Task: estimate the r2SCAN+D3(BJ)-ATM result for BiGaF6 in R-3.
Answer: computed minimum direct energy gap 5.704 eV

Q: What does r²SCAN give for IrNaSe$_{2}$ in R-3m?
A: The mean atomic volume is 20.5 Å³ per atom.

Task: estimate the GGA-PBEsol result for Sc$_{2}$AsSe in P4/mmm.
Answer: product of resistivity and electron mean free path, averaged over directions 15.22 10⁻¹⁶ Ω m², ρλ figure of merit for basal-plane transport 15.28 10⁻¹⁶ Ω m², ρ × λ parallel to the c axis 15.10 10⁻¹⁶ Ω m², Voigt-Reuss-Hill Poisson ratio ν$_{VRH}$ 0.239, longitudinal sound velocity v$_{l}$ (polycrystalline) 5.774 km s⁻¹ and v$_{t}$ (polycrystal) 3.381 km s⁻¹

Task: estimate the HISS result for AlSBr in Pmn2$_{1}$ (on the lattice of GaSBr).
Answer: computed minimum direct energy gap 4.287 eV

Q: What does GGA-PBEsol give for Au2Al2SSe3 in C2?
A: The static ε$_{r}$ is 12.5.

Q: What does SevenNet-0 (machine-learned potential) give for PtTiGe in P-6m2?
A: The E$_{f}$ is -0.78 eV per atom.

Task: estimate the r²SCAN result for Hg$_{7}$Se$_{6}$Te in R3m (at 1.5 GPa).
Answer: ΔV/V$_{0}$ -2.854 %

Q: What does r²SCAN give for CdNi$_{4}$Sb in C2/m?
A: The mean atomic volume is 13.4 Å³ per atom.